First-principles data

Q: What does WC give for SiC$_{2}$N$_{4}$ in No. 224 ((001) biaxial strain, ε = +2%) (remark: doubtful)?
A: The directional harmonic mean hole mass ⟨1/m$_{h}$*⟩⁻¹ is 0.850 m_e.

Q: What does DFT-PBEsol give for La$_{4}$SnPbO$_{10}$ in No. 10 (+1.5% uniaxial deformation along [010])?
A: The directional harmonic mean hole mass ⟨1/m$_{h}$*⟩⁻¹ is 1.797 m_e, the E(ε) − E(0) is 2.081 meV atom⁻¹ and the uniaxial stress (tension positive) is 3.251 GPa.